Calculations on Ga2PdPtTi2 (P-6m2) (under an applied pressure of 8 GPa) with DFT (PBEsol) (remark: without LO-TO splitting) yield a highest optical phonon frequency at Γ of 318 cm-1.
With MACE-MPA-0 (machine-learned potential), we obtain for Ni7Fe (Fm-3m) (remark: without LO-TO splitting) a highest optical phonon frequency at Γ of 284 cm-1.
Calculations on TiNbTa4C3 (P3m1) with MACE-MPA-0 (machine-learned potential) (remark: without LO-TO splitting) yield a highest optical phonon frequency at Γ of 580 cm-1.
With DFT (PBEsol), we obtain for PtNiNb (C2/c) (remark: without LO-TO splitting) a highest optical phonon frequency at Γ of 280 cm-1.
With DFT-LDA, we obtain for AuSrAs (P63/mmc) (remark: doubtful: differences from other cells or methods may come from unequal k-meshes, smearings or other settings; without LO-TO splitting) a highest optical phonon frequency at Γ of 180 cm-1.
With PET-OMat-S (machine-learned potential), we obtain for CuIrAg4 (I422) (fixed Mg4IrCu cell) (remark: without LO-TO splitting) a highest optical phonon frequency at Γ of 194 cm-1.
With HSE06 hybrid DFT, we obtain for Ni2HfP2 (I4/mmm) (remark: without LO-TO splitting) a highest optical phonon frequency at Γ of 510 cm-1.
With HSE06 hybrid DFT, we obtain for AuCu4Sc (F-43m) (remark: without LO-TO splitting) a highest optical phonon frequency at Γ of 307 cm-1.